Computed values

When ScHf(111) surface [#51] is calculated with r²SCAN, the surface energy σ is 1.6 J/m2.

We ran r²SCAN on Ba4Ta2O9(10-11) surface [#174] and found that its surface energy σ is 0.7 J/m2.

We ran r2SCAN+rVV10 on the (11-21) surface of CsHgBr3 [P3121] and found that its surface energy σ is 0.2 J/m2.

When Pr2CuSi(20-1) surface [#11] is calculated with r²SCAN, the surface energy σ is 0.9 J/m2.

We ran r²SCAN on BaIrIn6(001) surface [#123] and found that its surface energy σ is 0.7 J/m2.

When KInO2(10-14) surface [#166] is calculated with r2SCAN+rVV10, the surface energy σ is 0.8 J/m2.

We ran r²SCAN on the (010) surface of Sr2Nb2O7 [Cmcm] and found that its surface energy σ is 0.5 J/m2.

We ran r2SCAN+rVV10 on Hg2SnGeAs4(100) surface [#82] and found that its surface energy σ is 0.6 J/m2.

When Ti2NbBi(112) surface [#131] is calculated with LDA, the surface energy σ is 1.6 J/m2.

When the (111) surface of ZnSc2S4 [Fd-3m] is calculated with r2SCAN+rVV10, the surface energy σ is 1.0 J/m2.

We ran r²SCAN on Hf2Ni3P3(102) surface [#62] (no spin) and found that its surface energy σ is 1.7 J/m2.

When Ir3Au2(0001) surface [#166] is calculated with r²SCAN, the surface energy σ is 1.4 J/m2.

We ran r²SCAN on Lu5SbTe5(101) surface [#12] and found that its surface energy σ is 0.5 J/m2.

We ran r²SCAN on the (11-23) surface of NaLi3Sr2Cd12 [P-6m2] and found that its surface energy σ is 0.6 J/m2.

When La2InGe2(310) surface [#127] is calculated with r2SCAN+rVV10, the surface energy σ is 1.0 J/m2.

We ran r²SCAN on Rb2Te3O7(1-10) surface [#2] and found that its surface energy σ is 0.2 J/m2.

We ran r²SCAN on Zr6Ge2O(100) surface [#128] and found that its surface energy σ is 1.7 J/m2.

We ran r²SCAN on La5Hg2(100) surface [#15] and found that its surface energy σ is 0.8 J/m2.

We ran r²SCAN on the (40-1) surface of ZrNbO4 [C2/m] and found that its surface energy σ is 1.0 J/m2.

We ran r²SCAN on the (20-21) surface of α-Ti [P63/mmc] and found that its surface energy σ is 2.2 J/m2. In the lab, Ti (P63/mmc) shows a mean surface energy of 1.7 J/m².

We ran r²SCAN on LiTi3O6(421) surface [#15] and found that its surface energy σ is 0.9 J/m2.

We ran r2SCAN+rVV10 on Cu2CdGeTe2Se2(010) surface [#42] and found that its surface energy σ is 0.5 J/m2.

When the (201) surface of ScZr3N4 [Cmmm] is calculated with r²SCAN, the surface energy σ is 1.6 J/m2.

We ran r²SCAN on A-site-ordered perovskite calcium copper titanate(211) surface and found that its surface energy σ is 1.4 J/m2.

When the (100) surface of Hf3SiO8 [P-43m] is calculated with r2SCAN+rVV10, the surface energy σ is 1.9 J/m2.

We ran r²SCAN on the (100) surface of Be2PN3 [Cmc21] and found that its surface energy σ is 1.7 J/m2.

We ran r²SCAN on the (21-32) surface of LaMn2Ni3 [P6/mmm] and found that its surface energy σ is 1.6 J/m2.

When Nb3Ga2(101) surface [#127] is calculated with r²SCAN, the surface energy σ is 2.5 J/m2.

We ran r²SCAN on D023 zirconium trialuminide(114) surface [#139] and found that its surface energy σ is 1.5 J/m2.

When the (012) surface plane of barium tetratitanate (BaTi4O9) [#59] is calculated with r²SCAN, the surface energy σ is 0.8 J/m2.

When GdIr(110) surface [#63] is calculated with r²SCAN, the surface energy σ is 1.4 J/m2.

We ran r²SCAN on β-gallium(041) surface and found that its surface energy σ is 0.5 J/m2. In the lab, Ga (Cmce) shows a mean surface energy of 0.77 J/m² (293 K).